First-principles data

Ru$_{\mathrm{Zn}}$ (site 2 of 2) in 4H-ZnS (1 of 16 replaced) was studied in DFT-r2SCAN, where its ΔE$_{sub}$ equals 3.36 eV.